{"compound": "underdense amorphous InGaZnO4 of density 4.75 g/cm³", "system": "O atom (bonded to 1 In, 1 Ga and 1 Zn; 1.59 Å from the defect) at interstitial H (charge -1; as a hydroxyl; nearest metals Ga at 2.4 Å, Zn at 2.7 Å, In at 2.7 Å, In at 2.9 Å and Ga at 2.9 Å)", "method": "LAK on r2SCAN geometries", "remark": "such values missed their lab check; a learned potential made the glass; it may ionize in a larger cell; metals trap two of the electrons, and in HSE06 such forms are almost never as stable as charge +1", "NQCC C_Q for ¹⁷O [MHz]": 3.46}